Simulation summary

- gaseous W(OH)3, name: trihydroxotungsten: B2GP-PLYP-D3(BJ)//ωB97X-D3(BJ) (remark: not checked against measurements; spin-contaminated) first VDE of the corresponding monoanion 0.98 eV
- Al3Ti (space group I4/mmm), Si at the Ti position (Si_{Ti}), Al3Ti-type structure: r²SCAN relaxation volume in a 256-site supercell 1.5 Å^3, d_min(defect–Al) 2.72 Å, QTAIM charge of the Si defect atom -1.26 e
- HfO2 (amorphous, 6.7 surface OH per nm²), surface Hf atom (bonded to 6 O, and to N of the adsorbate; 3.3 Å below the adsorbate-free surface's top heavy atom) beside intact adsorbed N2O, surface coverage 0.84 nm⁻²: HSE06 ΔSCF on r2SCAN+rVV10 geometries (remark: its lab check passed, but had no case like this; one small patch, and a learned potential made the glass; less sure for a transition metal in a compound) Hf 4f7/2 core-level shift with respect to the substrate line 0.35 eV
- first intermediate in the aqueous cleavage of the Si-Sn bond of SiF3-SnH3 (a cluster model of SiGeSn) by water, 3 further explicit waters, in pure water, associative path; at this point: adduct: B3LYP-D4/C-PCM length of the Si–Sn bond to the leaving group 2.584 Å, d(Si–O) of the new bond 1.914 Å, angle between the newly formed bond and the leaving-group bond 92 degrees
- VSi2 (10-11) (space group P6_222), outer planes as cut: VSi/Si/Si2/Si at depths of 0.0/0.5/1.1/1.7 Å: RPBE//rev-vdW-DF2 (remark: not checked against measurements) surface energy per unit area (at mid-range chemical potentials) 2.04 J/m^2
- [Sc(OH)3(H2O)3] dissolved in water, dist. oct., spin mult. 1: B3LYP-D4/C-PCM with no outer waters distance from the most positive H to its bonded O atom 0.970 Å, vibrational zero-point energy 279.8 kJ mol⁻¹, ligancy of Sc 6
- β-Si3N4(0001) covered with NH2 (6.0 nm⁻²) and NH (6.0 nm⁻²), band of the C-H stretch of CH3 bonded to N (mixed with the symmetric C-H stretch of CH3 bonded to N; the 3rd highest in wavenumber of 3 such; 2 modes per cell) at the reacting site after the step N-H* + HfCp(NMe2)3 → N-Hf(C5H5)(NMe2)2* + HNMe2, A_cell = 1.5 nm²: rev-vdW-DF2 (remark: such values missed their lab check in r2SCAN+rVV10; the product may have lower forms) harmonic vibrational frequency (intensity-weighted average) 2836 cm⁻¹
- Si(100)-(2×1):H with one H bonded to each Si of every dimer, band of the antisymmetric Si-Cl stretch of Cl bonded to Si (2 modes per cell) at the reacting site after the step Si-H* + SiCl4 → Si-SiCl3* + HCl, A_cell = 1.2 nm²: r2SCAN+rVV10 (remark: the product may have lower forms) average length of the bonds undergoing the stretching vibration 2.047 Å, longitudinal Cartesian force constant between the bonded atoms 14.6 eV/Å²
- Zn-Si co-doped wurtzite AlN with 16.7% Zn and 16.7% Si on the cation sites, film orientation (0001), 0% biaxial strain, Al32Zn8Si8N48 simulation cell, one quasi-random structure: r2SCAN+rVV10 (remark: not checked against measurements) static dielectric tensor component ε11 = ε22 at constant strain (3 ∥ c) 8.52, static dielectric constant parallel to c at constant strain, ε∥^S 9.68
- adsorbate-free Mo(110), O atom (bonded to H, and to 3 Mo of the surface) of intact adsorbed OH, surface coverage 0.89 nm⁻²: r2SCAN on r2SCAN+rVV10 geometries atoms-in-molecules (AIM) charge on O in the ground state -1.33 e, QTAIM charge of O in the presence of the core hole, including the hole's charge -0.94 e, Bader electrons gained by the adsorbate upon core-hole creation (overestimates the charge transfer) 0.45
- amorphous InGaZnO4 of low density (5.24 g/cm³), Ga atom (bonded to 4 O; 3.80 Å from the defect) at interstitial H (charge -1; as a hydroxyl; nearest metals Zn at 2.5 Å, In at 2.5 Å, In at 2.6 Å, Zn at 2.6 Å and In at 3.6 Å): LAK on r2SCAN geometries (remark: such values missed their lab check; a learned potential made the glass; metals trap two of the electrons, and in HSE06 such forms are almost never as stable as charge +1; includes a lasting rearrangement of the glass) C_Q(⁷¹Ga) 14.8 MHz
- IrSi(011) surface step from NH3* + F* to NH2* + HF* (terminating layer Si, crystal axes b < a < c): RPBE//rev-vdW-DF2 (remark: not checked against measurements) reaction energy E_rxn, non-interacting separate adsorbates 1.53 eV
- α-cristobalite SiO2(101) with 4.9 single silanols per nm², reaction O-SiMe3* + NH2 → O-SiMe2(CH2)* + NH3 (hydrogen abstraction by a radical; following O-H* + SiMe3(NMe2) → O-SiMe3* + HNMe2; the grafted Si is bonded to one O of the surface), 1.63 nm² cell: transition-state theory on RPBE//r2SCAN+rVV10 (remark: not checked against measurements; depends on whether the radical takes a hydrogen bond) log10 r (r in s⁻¹ per free site), from the gas phase at 1 Torr and 100 °C 0.1, log10 r (r in s⁻¹ per free site), from the gas phase at 1 Torr and 200 °C 0.8, log10 r (r in s⁻¹ per free site), from the gas phase at 1 Torr and 300 °C 1.2, log10 r (r in s⁻¹ per free site), from the gas phase at 1 Torr and 400 °C 1.6
- 4H-SiC (space group P63mc), vacancy of C, 4H polytype, charge +1, spin 1/2, on the quasi-cubic site of C, about Cs symmetry: r2SCAN on HSE06 geometries total net spin on carbon atoms 0.27 electrons, total net spin on silicon atoms 0.73 electrons
- Ba5Pb3 (space group I4/mcm), at the r2SCAN equilibrium geometry: PBEsol + Boltzmann transport with a constant mean free path (remark: not checked against measurements; the structure isn't fully relaxed) three-axis average of the transverse orbital MR at a field-mean free path product of 100 T nm 1.7 %, three-axis average of the transverse orbital MR at a field-mean free path product of 1000 T nm 73 %, ordinary (orbital) longitudinal magnetoresistance averaged over three axes at a field–mean-free-path product of 100 T nm 0.31 %, ordinary (orbital) longitudinal magnetoresistance averaged over three axes at a field–mean-free-path product of 1000 T nm 4.8 %
- O* on Rh(211) with 16.9 pre-adsorbed O* per nm², lateral cell area: 1.07 nm²: rev-vdW-DF2 (remark: the surface itself rearranges; an adsorbed state may be short-lived; the layer has a lower arrangement that the search missed; may include a further rebuilding of the surface; the layer is metastable) net Bader charge of the adsorbate -0.70 e, work-function difference between the surface with and without the adsorbate -0.10 eV, upper end of the adsorbate's harmonic vibrational spectrum 504 cm⁻¹